CuPt-ordered GaSb0.5As0.5 (space group R3m), (11-26) facet; r²SCAN+rVV10; surface formation energy 0.8 J/m^2
β-LiAsSe2, (100) facet; r²SCAN (remark: may be polar); surface formation energy 0.2 J/m^2
iron cobalt germanide Fe5Co4Ge (space group R-3m), (11-20) facet; r²SCAN; surface formation energy 2.4 J/m^2
iron aluminum rhodium oxide FeAlRh2O6 (space group R3), (01-12) facet; r²SCAN+U; surface formation energy 1.6 J/m^2
AgSc(TeO3)2 (space group P-3m1), (10-12) facet; r²SCAN; surface formation energy 0.3 J/m^2
Nb2W6Mn intermetallic (space group P-3m1), (11-20) facet; r²SCAN; surface formation energy 3.0 J/m^2
cesium cadmium palladium sulfide Cs4Cd5PdS8 (space group C2), (13-1) facet; r²SCAN+rVV10; surface formation energy 0.5 J/m^2
MgHfO2(OH)2 (space group P21/c), (011) surface; r²SCAN+rVV10; surface formation energy 1.3 J/m^2
copper niobium platinum sulfide CuNbPtS4 (space group I-4), (110) facet; r²SCAN (remark: may be polar); surface formation energy 0.6 J/m^2
HfMnAs (space group Pnma), (013) surface; r²SCAN; surface formation energy 1.6 J/m^2
RbBH4 (space group P42/nmc), (210) facet; r²SCAN; surface formation energy 0.2 J/m^2
Ti3CrCo4Si4 (space group Pm), (100) surface; GGA-PBEsol; surface formation energy 2.7 J/m^2
SiBI7 (space group R3), (2-1-13) facet; r²SCAN; surface formation energy 0.0 J/m^2
BaSm2MnHPO2F2 (space group R3m), (01-15) facet; r²SCAN (remark: may be polar); surface formation energy 0.7 J/m^2
lithium technetium oxide Li2Tc4O9 (space group C2/c), (101) facet; r²SCAN; surface formation energy 1.5 J/m^2
gallium oxide Ga2O3 (space group I4/m), (110) facet; r²SCAN; surface formation energy 0.6 J/m^2
TiNb2MoAs4 (space group Pm), (101) surface; r²SCAN; surface formation energy 1.3 J/m^2
nickel chromium oxide NiCrO3 (space group R-3), (10-11) facet; r²SCAN; surface formation energy 1.3 J/m^2
calcium niobium vanadium nitride CaNbV2N5 (space group Cmcm), (131) facet; r²SCAN; surface formation energy 1.2 J/m^2
CaB4O7 (space group Pmn21), (110) surface; r²SCAN; surface formation energy 1.0 J/m^2
cesium strontium cadmium iodide Cs2SrCdI6 (space group R3), (01-12) facet, alternative termination; r²SCAN+rVV10; surface formation energy 0.2 J/m^2
HfTi4Mn2 intermetallic (space group R-3m), (10-17) facet; r²SCAN; surface formation energy 1.9 J/m^2
Cs3NaGe2Si2 (space group Pnma), (010) facet; r²SCAN (remark: may be polar); surface formation energy 0.3 J/m^2
Cu2AuAsS4 (space group I-42m), (101) facet; r²SCAN+rVV10; surface formation energy 0.4 J/m^2